hydroxylated (0001) face of La2O3 in the hexagonal phase with an areal density of 10.0 OH per nm², band of the Hf-O stretch of OH bonded to Hf and two La (mixed with the skeletal bend at La bonded to eight O; bend of OH bonded to three La; one mode per cell) at the reacting site before the step O-H* + O-HfCl3* → (O)2HfCl2* + HCl (earlier: HfCl4 binds at O-H and loses Cl as HCl), 1.2 nm² cell
functional: rev-vdW-DF2
remark: such values missed their lab check in r2SCAN+rVV10; one of several forms of this termination
harm. freq.: 460 cm^-1

a-InGaZnO (In:Ga:Zn = 1:4:1), O atom (bonded to 2 In and 1 Ga; 3.67 Å from the defect) at interstitial H (charge -1; as a hydroxyl; nearest metals Ga at 2.5 Å, Ga at 2.7 Å, In at 2.7 Å, In at 2.7 Å and Zn at 2.8 Å)
functional: HSE06 on r2SCAN geometries
remark: such values missed their lab check; a learned potential made the glass; metals trap two of the electrons, and in HSE06 such forms are almost never as stable as charge +1; includes a lasting rearrangement of the glass
nuclear quadrupole coupling constant C_Q of ¹⁷O: 4.31 MHz

AlN, C-C pair (CN–CN), charge +1, spin 1/2, about Cs symmetry, nucleus: Al with 4 N at 1.88 to 1.90 Å, 4.92 Å from the atom with the most spin, mean of 2 alike
functional: DD-PBE0 on HSE06 geometries
remark: this charge is never the stable one; the isotropic part lacks core polarization
isotropic ²⁷Al HFCC: 4.70 MHz
²⁷Al anisotropic hyperfine constant b (A∥ = a + 2b): 0.68 MHz

surface reaction (CH3)2NNH2* → CH3N(CH2)NH2* + H* on the (0001) face of ruthenium at an initial methylcyclopentadienyl (MeCp) coverage of 1.9 nm⁻², 1.59 nm² cell
functional: harmonic transition-state theory on RPBE//rev-vdW-DF2
remark: may be too fast, as any rise to the separated fragments isn't counted; the reactant is unbound in this method, so this means little
log10(k_1/s⁻¹), forward step, T = 200 °C: 5.7
log10(k_1/s⁻¹), forward step, T = 300 °C: 6.9
log10(k_1/s⁻¹), forward step, T = 400 °C: 7.8

amorphous SiO2 with 4.1 OH/nm², reaction O-H* + O-Mn(iPr-amd)* → (O)2Mn* + HiPr-amd (later ligand exchange; following O-H* + Mn(iPr-amd)2 → O-Mn(iPr-amd)* + HiPr-amd; the grafted Mn is bonded to one O and one OH of the surface; iPr-amd = N,N'-diisopropylacetamidinato), 1.45 nm² cell
functional: ωB97M-V//r2SCAN+rVV10
remark: not checked against measurements; a second program differs on some of this step's energies; one patch of a glass that a learned potential made
net reaction energy to the desorbed, separated products: 1.61 eV
reaction energy ΔE before by-product desorption, products adsorbed: -0.39 eV
desorption energy of the gas-phase product: 2.00 eV

monoclinic HfO2, Nb-F pair (NbHf–FO), charge 0, spin 1, on the O site with 3 Hf at a mean 2.08 Å, about C1 symmetry, nucleus: F with 2 Hf at 2.12 to 2.23 Å and 1 Nb at 2.22 Å, part of the defect, 2.22 Å from the atom with the most spin
functional: PBEsol on HSE06 geometries
remark: in a test radical the isotropic part was over 25% off the all-electron value
¹⁹F isotropic hyperfine interaction A_iso: -5.34 MHz
¹⁹F dipolar hyperfine coupling T (A∥ = A_iso + 2T): 11.5 MHz

Si(100)-2×1 slab with the dangling bond of every dimer atom saturated by one H, reaction Si-H* + AlCl3 → Si-Cl* + AlHCl2 (ligand's swap with surface hydrogen), 1.18 nm² cell
functional: transition-state theory on HSE06-D3(BJ)//r2SCAN+rVV10
remark: not checked against measurements; the products lie above the transition state
log10(k_f/s⁻¹) at 400 °C starting from the adsorbed pre-reaction complex: 6.2

gas-phase protolysis Rh(EtCp)(chd) + HI → Rh(chd)I + EtCpH, EtCpH: 1-ethylcyclopentadiene, chd: 1,3-cyclohexadiene
functional: transition-state theory with Eckart tunneling on ωB97M-V//ωB97X-D3(BJ)
remark: this method missed its lab check on rates
high-pressure-limit log₁₀(reaction efficiency per collision) at 100 °C: -12.6
high-pressure-limit log₁₀(reaction efficiency per collision) at 200 °C: -10.9
high-pressure-limit log₁₀(reaction efficiency per collision) at 300 °C: -9.7
high-pressure-limit log₁₀(reaction efficiency per collision) at 400 °C: -8.9